| Crystal | Symmetry | Method | Result |
|---|---|---|---|
| trigonal HfCo2ZnGe2 | No. 164 | PBEsol | basal-plane ρλ 11.72 10⁻¹⁶ Ω m²; c-axis resistivity scaling figure of merit (ρ_0λ) 11.07 10⁻¹⁶ Ω m²; isotropic Poisson ratio (VRH) 0.339; polycrystalline longitudinal sound velocity 4.922 km/s; shear sound speed (polycrystalline) 2.431 km/s; Debye temperature from elastic constants 338.8 K |
| NiAs-type SnCu | - | PBEsol | basal-plane ρλ 8.452 10⁻¹⁶ Ω m²; c-axis resistivity scaling figure of merit (ρ_0λ) 10.04 10⁻¹⁶ Ω m² |
| hexagonal ordered Ta0.5Nb0.5C | No. 187 | r2SCAN | basal-plane ρλ 11.24 10⁻¹⁶ Ω m²; c-axis resistivity scaling figure of merit (ρ_0λ) 6.442 10⁻¹⁶ Ω m² |
| rhombohedral Au2SnSb | No. 160 | r2SCAN | basal-plane ρλ 10.81 10⁻¹⁶ Ω m²; c-axis resistivity scaling figure of merit (ρ_0λ) 8.647 10⁻¹⁶ Ω m² |